Compound; System; Method; Remark; Result
solution-phase oxidation of the Ge-Ge linkage of GeH(GeH3)(OH)-GeH3 (a molecular cluster representing germanium) by H2O2 together with HCl in water; 3 extra explicit H2O, preassociated etchant at 1 mol/L, multistep oxidation; ωB97M-V/SMD//B3LYP-D4; "this method missed its lab check; ωB97M-V's barriers for Ge and SiGe are far above those from measured etch rates"; "contribution of the gas-phase electronic energy to Δ‡G at T = 25 °C 134.9 kJ mol⁻¹; continuum solvation contribution to the Gibbs energy of activation at 25 °C -62.7 kJ mol⁻¹; ZPE correction to the activation free energy at 25 °C -1.0 kJ mol⁻¹; thermal enthalpy contribution to the Gibbs free energy of activation at 25 °C 5.4 kJ mol⁻¹; entropic component of the activation free energy (−TΔS, 25 °C) 41.7 kJ mol⁻¹"
aqueous-phase oxidation of SiH2F-SiH3 (a model cluster for silicon) by ClO⁻ at the Si-Si bond; extra explicit H2O: 3, etchant: 1 mol/L, reaction type: multistep oxidation; ωB97M-V/SMD//B3LYP-D4; "this method missed its lab check; rough, as its top isn't a saddle; only the oxidant's O transfer was searched, and its Cl transfer may be much faster"; "contribution of the gas-phase electronic energy to Δ‡G at T = 25 °C -60.1 kJ mol⁻¹; continuum solvation contribution to the Gibbs energy of activation at 25 °C 38.9 kJ mol⁻¹; ZPE correction to the activation free energy at 25 °C 9.3 kJ mol⁻¹; thermal enthalpy contribution to the Gibbs free energy of activation at 25 °C -2.5 kJ mol⁻¹; entropic component of the activation free energy (−TΔS, 25 °C) 55.1 kJ mol⁻¹"
Si-Si cleavage step of a-Si etching by aqueous OH⁻ (modeled at SiH2-SiH2 in the ring cluster SiH2(SiH2)4); 3 extra explicit H2O, [etchant] = 1 M, associative pathway; ωB97M-V/SMD//B3LYP-D4; this method missed its lab check; "contribution of the gas-phase electronic energy to Δ‡G at T = 25 °C -85.9 kJ mol⁻¹; continuum solvation contribution to the Gibbs energy of activation at 25 °C 73.1 kJ mol⁻¹; ZPE correction to the activation free energy at 25 °C 10.9 kJ mol⁻¹; thermal enthalpy contribution to the Gibbs free energy of activation at 25 °C -0.2 kJ mol⁻¹; entropic component of the activation free energy (−TΔS, 25 °C) 55.3 kJ mol⁻¹"
Ge-Ge bond-breaking attack of NH2O⁻(aq) on the GeH(OH)2-GeH3 cluster model of germanium; 3 extra explicit H2O, [etchant] = 1 M, associative pathway; ωB97M-V/SMD//B3LYP-D4; "this method missed its lab check; ωB97M-V's barriers for Ge and SiGe are far above those from measured etch rates"; "contribution of the gas-phase electronic energy to Δ‡G at T = 25 °C -89.1 kJ mol⁻¹; continuum solvation contribution to the Gibbs energy of activation at 25 °C 106.0 kJ mol⁻¹; ZPE correction to the activation free energy at 25 °C -2.7 kJ mol⁻¹; thermal enthalpy contribution to the Gibbs free energy of activation at 25 °C -1.5 kJ mol⁻¹; entropic component of the activation free energy (−TΔS, 25 °C) 57.0 kJ mol⁻¹"
wet step in which aqueous H2PO4⁻ breaks the Sn-O bond of Sn(CH3)(OH)2-OSn(OH)2CH3 (tin-oxo resist cluster model); 3 additional explicit H₂O, etchant at 1 mol L⁻¹, path starting with binding of the new group at the metal center; ωB97M-V/SMD//B3LYP-D4; "this method missed its lab check; rough, as its top isn't a saddle; the metal has fewer neighbors than in many solids, so may react far more easily than its film; the metal may hold too few waters; ωB97M-V's barriers on metals are below measured ones; forms with a further bridge, which can be much lower, were left out"; "contribution of the gas-phase electronic energy to Δ‡G at T = 25 °C -30.7 kJ mol⁻¹; continuum solvation contribution to the Gibbs energy of activation at 25 °C 62.2 kJ mol⁻¹; ZPE correction to the activation free energy at 25 °C -6.9 kJ mol⁻¹; thermal enthalpy contribution to the Gibbs free energy of activation at 25 °C 1.1 kJ mol⁻¹"
aqueous-phase Si–H scission by HF2⁻ in the Si(SiH3)3-H cluster model of Si; etchant 1 mol dm⁻³, 1 additional explicit solvent water, associative mechanism; ωB97M-V/SMD//B3LYP-D4; "this method missed its lab check; rough, as its top isn't a saddle; with so few waters the barrier may be far off"; "contribution of the gas-phase electronic energy to Δ‡G at T = 25 °C 34.9 kJ mol⁻¹; continuum solvation contribution to the Gibbs energy of activation at 25 °C 12.7 kJ mol⁻¹; ZPE correction to the activation free energy at 25 °C -2.3 kJ mol⁻¹; thermal enthalpy contribution to the Gibbs free energy of activation at 25 °C 5.0 kJ mol⁻¹; entropic component of the activation free energy (−TΔS, 25 °C) 39.1 kJ mol⁻¹"
aqueous cleavage of the Si-As bond of SiF3-AsH2 (a cluster model of arsenic-doped silicon) by F⁻; 3 extra explicit H2O, [etchant] = 1 M, associative pathway; ωB97M-V/SMD//B3LYP-D4; this method missed its lab check; "contribution of the gas-phase electronic energy to Δ‡G at T = 25 °C 82.6 kJ mol⁻¹; continuum solvation contribution to the Gibbs energy of activation at 25 °C -36.4 kJ mol⁻¹; ZPE correction to the activation free energy at 25 °C -2.3 kJ mol⁻¹; thermal enthalpy contribution to the Gibbs free energy of activation at 25 °C -3.9 kJ mol⁻¹; entropic component of the activation free energy (−TΔS, 25 °C) 7.8 kJ mol⁻¹"
the aqueous cleavage of the Zn-Se bond of Zn(OH)(H2O)2-SeH (a cluster model of ZnSe) by water; 3 further explicit waters, in pure water, hydrolysis; ωB97M-V/SMD//B3LYP-D4; "this method missed its lab check; the metal has fewer neighbors than in many solids, so may react far more easily than its film; the metal may hold too few waters; ωB97M-V's barriers on metals are below measured ones"; "contribution of the gas-phase electronic energy to Δ‡G at T = 25 °C 95.8 kJ mol⁻¹; continuum solvation contribution to the Gibbs energy of activation at 25 °C -43.2 kJ mol⁻¹; ZPE correction to the activation free energy at 25 °C -3.2 kJ mol⁻¹; thermal enthalpy contribution to the Gibbs free energy of activation at 25 °C -1.4 kJ mol⁻¹; entropic component of the activation free energy (−TΔS, 25 °C) 2.5 kJ mol⁻¹"
oxidation of the Ge–Si bond in GeH3-SiH3 (a cluster model of SiGe) by aqueous H2O2 in the presence of NH3; 3 extra explicit H2O, preassociated etchant at 1 mol/L, multistep oxidation; ωB97M-V/SMD//B3LYP-D4; "this method missed its lab check; ωB97M-V's barriers for Ge and SiGe are far above those from measured etch rates"; "contribution of the gas-phase electronic energy to Δ‡G at T = 25 °C 57.3 kJ mol⁻¹; continuum solvation contribution to the Gibbs energy of activation at 25 °C -29.7 kJ mol⁻¹; ZPE correction to the activation free energy at 25 °C 5.7 kJ mol⁻¹; thermal enthalpy contribution to the Gibbs free energy of activation at 25 °C 0.5 kJ mol⁻¹; entropic component of the activation free energy (−TΔS, 25 °C) 48.8 kJ mol⁻¹"
aqueous-phase rupture of the Ge–N linkage in GeF3-NHGe(OH)3, a molecular model of surface-oxidised germanium nitride, by HF together with H3O⁺; 3 more waters included explicitly, 1 mol dm⁻³ etchant with its components already associated, proceeds associatively; ωB97M-V/SMD//B3LYP-D4; "this method missed its lab check; rough, as its top isn't a saddle"; "contribution of the gas-phase electronic energy to Δ‡G at T = 25 °C 2.7 kJ mol⁻¹; continuum solvation contribution to the Gibbs energy of activation at 25 °C 65.8 kJ mol⁻¹; ZPE correction to the activation free energy at 25 °C -13.9 kJ mol⁻¹; thermal enthalpy contribution to the Gibbs free energy of activation at 25 °C 0.9 kJ mol⁻¹; entropic component of the activation free energy (−TΔS, 25 °C) -4.6 kJ mol⁻¹"
aqueous cleavage of the Si-C bond of SiF3-C≡CH (a cluster model of a low-k film, as made or after a plasma) by water; in neat water with 3 additional explicit waters, associative route; ωB97M-V/SMD//B3LYP-D4; this method missed its lab check; "contribution of the gas-phase electronic energy to Δ‡G at T = 25 °C 95.9 kJ mol⁻¹; continuum solvation contribution to the Gibbs energy of activation at 25 °C 2.9 kJ mol⁻¹; ZPE correction to the activation free energy at 25 °C -18.4 kJ mol⁻¹; thermal enthalpy contribution to the Gibbs free energy of activation at 25 °C 1.6 kJ mol⁻¹; entropic component of the activation free energy (−TΔS, 25 °C) -4.0 kJ mol⁻¹"
SiON wet-etch step in which H2F3⁻ cleaves the Si-O bond of the model cluster Si(NH2)3-OSiH3 in water; 3 extra explicit H2O, [etchant] = 1 M, associative pathway; ωB97M-V/SMD//B3LYP-D4; "this method missed its lab check; probably overstates the barrier, as another protonated group would leave first"; "contribution of the gas-phase electronic energy to Δ‡G at T = 25 °C 24.3 kJ mol⁻¹; continuum solvation contribution to the Gibbs energy of activation at 25 °C 74.9 kJ mol⁻¹; ZPE correction to the activation free energy at 25 °C -13.7 kJ mol⁻¹; thermal enthalpy contribution to the Gibbs free energy of activation at 25 °C 0.6 kJ mol⁻¹; entropic component of the activation free energy (−TΔS, 25 °C) -1.6 kJ mol⁻¹"
H3PO4-induced Ti–N bond rupture in the oxidized titanium nitride surface model TiF3-NH2 under aqueous conditions; 3 additional explicit H₂O, etchant at 1 mol L⁻¹, path starting with binding of the new group at the metal center; ωB97M-V/SMD//B3LYP-D4; "this method missed its lab check; the metal has fewer neighbors than in many solids, so may react far more easily than its film; the metal may hold too few waters; ωB97M-V's barriers on metals are below measured ones"; "contribution of the gas-phase electronic energy to Δ‡G at T = 25 °C -53.9 kJ mol⁻¹; continuum solvation contribution to the Gibbs energy of activation at 25 °C 107.7 kJ mol⁻¹; ZPE correction to the activation free energy at 25 °C -5.0 kJ mol⁻¹; thermal enthalpy contribution to the Gibbs free energy of activation at 25 °C -1.2 kJ mol⁻¹; entropic component of the activation free energy (−TΔS, 25 °C) 3.0 kJ mol⁻¹"
aqueous oxidation of the Si-Si bond of SiH-Si at a corner of a ten-atom cage cut from silicon and capped with H, as on a (111) face (a cluster model of silicon) by H2O2 with F⁻; 3 extra explicit H2O, preassociated etchant at 1 mol/L, multistep oxidation; ωB97M-V/SMD//B3LYP-D4; this method missed its lab check; "contribution of the gas-phase electronic energy to Δ‡G at T = 25 °C -45.9 kJ mol⁻¹; continuum solvation contribution to the Gibbs energy of activation at 25 °C 98.2 kJ mol⁻¹; ZPE correction to the activation free energy at 25 °C -3.3 kJ mol⁻¹; thermal enthalpy contribution to the Gibbs free energy of activation at 25 °C 1.5 kJ mol⁻¹; entropic component of the activation free energy (−TΔS, 25 °C) 52.5 kJ mol⁻¹"
Hf–N bond cleavage in Hf(OH)3-NHHf(OH)3 (a cluster model of an oxidized hafnium nitride surface) by OH⁻ in aqueous solution; reactants plus 3 explicit H2O, etchant conc. 1 M, hydrolysis route; ωB97M-V/SMD//B3LYP-D4; "this method missed its lab check; the metal has fewer neighbors than in many solids, so may react far more easily than its film; the metal may hold too few waters; ωB97M-V's barriers on metals are below measured ones; forms with a further bridge, which can be much lower, were left out"; "contribution of the gas-phase electronic energy to Δ‡G at T = 25 °C 65.8 kJ mol⁻¹; continuum solvation contribution to the Gibbs energy of activation at 25 °C -8.2 kJ mol⁻¹; ZPE correction to the activation free energy at 25 °C 1.3 kJ mol⁻¹; thermal enthalpy contribution to the Gibbs free energy of activation at 25 °C -2.6 kJ mol⁻¹; entropic component of the activation free energy (−TΔS, 25 °C) 3.9 kJ mol⁻¹"
aqueous oxidation of the Ge-Ge bond of GeH-Ge at a corner of a ten-atom cage cut from germanium and capped with H, as on a (111) face (a cluster model of germanium) by H2O2; microsolvated by 3 additional waters, 1 mol/L etchant, concerted oxidation; ωB97M-V/SMD//B3LYP-D4; "this method missed its lab check; B3LYP-D4 and ωB97M-V disagree, so the saddle may be misplaced; probably too high, as this functional overestimates saddles with a long O-O bond; ωB97M-V's barriers for Ge and SiGe are far above those from measured etch rates"; "contribution of the gas-phase electronic energy to Δ‡G at T = 25 °C 77.3 kJ mol⁻¹; continuum solvation contribution to the Gibbs energy of activation at 25 °C 49.3 kJ mol⁻¹; ZPE correction to the activation free energy at 25 °C -3.6 kJ mol⁻¹; thermal enthalpy contribution to the Gibbs free energy of activation at 25 °C 2.0 kJ mol⁻¹; entropic component of the activation free energy (−TΔS, 25 °C) 50.7 kJ mol⁻¹"